Computed values

PbCo2(HPO3)3 (Cm, monoclinic) was studied in r2SCAN+U, where its rms displacement at 298 K (Pb, a) equals 0.129 Å, its rms displacement at 298 K (Pb, b) equals 0.136 Å, its rms displacement at 298 K (Pb, c) equals 0.103 Å, its rms displacement at 298 K (Co, a) equals 0.087 Å, its rms displacement at 298 K (Co, b) equals 0.082 Å and its rms displacement at 298 K (Co, c) equals 0.091 Å.
Within r2SCAN meta-GGA, Cu2MgSiSe2S2 (C2, monoclinic) is found to have a rms displacement at 298 K (Si, a) of 0.086 Å, a rms displacement at 298 K (Si, b) of 0.088 Å, a rms displacement at 298 K (Si, c) of 0.088 Å, a rms displacement at 298 K (Se, a) of 0.102 Å, a rms displacement at 298 K (Se, b) of 0.098 Å and a rms displacement at 298 K (Se, c) of 0.096 Å.
Within r2SCAN+rVV10, MgHg2Se2S (Cmc2_1, orthorhombic) is found to have a rms displacement at 298 K (Mg, a) of 0.141 Å, a rms displacement at 298 K (Mg, b) of 0.134 Å, a rms displacement at 298 K (Mg, c) of 0.131 Å, a rms displacement at 298 K (Hg, a) of 0.189 Å, a rms displacement at 298 K (Hg, b) of 0.198 Å and a rms displacement at 298 K (Hg, c) of 0.206 Å.
Within r2SCAN meta-GGA, Ag2Ga2Se3S (C2, monoclinic) is found to have a rms displacement at 298 K (Ag, a) of 0.176 Å, a rms displacement at 298 K (Ag, b) of 0.163 Å, a rms displacement at 298 K (Ag, c) of 0.186 Å, a rms displacement at 298 K (Ga, a) of 0.108 Å, a rms displacement at 298 K (Ga, b) of 0.111 Å and a rms displacement at 298 K (Ga, c) of 0.113 Å.
Pb3Zn3(TeO6)(PO4)2 (P321) was studied in r2SCAN meta-GGA, where its rms displacement at 298 K (Pb, c) equals 0.107 Å, its rms displacement at 298 K (Pb, perpendicular to c) equals 0.111 Å, its rms displacement at 298 K (Zn, c) equals 0.082 Å, its rms displacement at 298 K (Zn, perpendicular to c) equals 0.094 Å, its rms displacement at 298 K (P, c) equals 0.079 Å and its rms displacement at 298 K (P, perpendicular to c) equals 0.085 Å.
Within r2SCAN+rVV10, Zn2Sn2SbAs3 (C2, monoclinic) is found to have a rms displacement at 298 K (Sb, a) of 0.100 Å, a rms displacement at 298 K (Sb, b) of 0.099 Å, a rms displacement at 298 K (Sb, c) of 0.100 Å, a rms displacement at 298 K (As, a) of 0.098 Å, a rms displacement at 298 K (As, b) of 0.098 Å and a rms displacement at 298 K (As, c) of 0.098 Å.
Mg2InWO6 (P1) was studied in r2SCAN+U, where its rms displacement at 298 K (W, a) equals 0.055 Å, its rms displacement at 298 K (W, b) equals 0.054 Å, its rms displacement at 298 K (W, c) equals 0.055 Å, its rms displacement at 298 K (O, a) equals 0.072 Å, its rms displacement at 298 K (O, b) equals 0.073 Å and its rms displacement at 298 K (O, c) equals 0.076 Å.
AgMgP2O7 (C2, monoclinic) was studied in r2SCAN meta-GGA, where its rms displacement at 298 K (P, a) equals 0.067 Å, its rms displacement at 298 K (P, b) equals 0.067 Å, its rms displacement at 298 K (P, c) equals 0.066 Å, its rms displacement at 298 K (O, a) equals 0.096 Å, its rms displacement at 298 K (O, b) equals 0.087 Å and its rms displacement at 298 K (O, c) equals 0.097 Å.